Calculated properties

- amorphous In-Ga-Zn-O (In:Ga:Zn = 2:1:3), H atom (of a hydroxyl; nearest O at 0.973 and 1.88 Å; its O has Zn at 1.93 Å (which has 5 O), In at 2.10 Å (6 O)) at interstitial H (charge +1; as a hydroxyl; nearest metals Zn at 2.6 Å, Ga at 2.8 Å, In at 2.8 Å, In at 2.8 Å and Ga at 2.9 Å): LAK on r2SCAN geometries (remark: such values missed their lab check, which had only other elements; a learned potential made the glass; includes a lasting rearrangement of the glass) quadrupole coupling C_Q of ²H 0.261 MHz, field-gradient asymmetry η 0.06
- amorphous In-Ga-Zn-O (In:Ga:Zn = 3:2:1), H atom (of a hydroxyl; nearest O at 0.981 and 1.98 Å; its O has In at 2.26 Å (which has 6 O), In at 2.28 Å (7 O), In at 2.39 Å (6 O), In at 2.54 Å (6 O)) at interstitial H (charge +1; as a hydroxyl; nearest metals In at 2.6 Å, In at 2.7 Å, In at 2.7 Å, Ga at 2.8 Å and In at 3.0 Å): LAK on r2SCAN geometries (remark: such values missed their lab check, which had only other elements; a learned potential made the glass) quadrupole coupling C_Q of ²H 0.250 MHz, field-gradient asymmetry η 0.06
- amorphous In-Zn-O with In:Zn = 5:1, H atom (of a hydroxyl; nearest O at 1.000 and 1.55 Å; its O has Zn at 1.91 Å (which has 3 O), Zn at 1.96 Å (4 O)) at interstitial H (charge -1; as a hydroxyl; nearest metals Zn at 2.4 Å, Zn at 2.4 Å, Zn at 2.5 Å, In at 2.5 Å and In at 3.1 Å): r2SCAN meta-GGA (remark: such values missed their lab check, which had only other elements; a learned potential made the glass; metals trap two of the electrons, and in HSE06 such forms are almost never as stable as charge +1; includes a lasting rearrangement of the glass) quadrupole coupling C_Q of ²H 0.187 MHz, field-gradient asymmetry η 0.01